Simulation summary

We ran HSE on La6Sb2BiAs3 (C2) and found that its calculated bandgap energy is 0.00 eV.